According to r²SCAN+rVV10, an F atom (bonded to Zr of the surface; one of 2 alike) of reacted XeF2 (split into Xe (with no bond to the surface) and 2 × F (on Zr)) on monoclinic ZrO2(-111) hydroxylated to 4.5 bridged OH groups/nm² (coverage 0.75 per nm²) (remark: other products may be lower) has a fluorine–zirconium bond distance to the surface of 1.94 Å and a z coordinate relative to the highest non-hydrogen atom of the slab without adsorbate of 1.0 Å.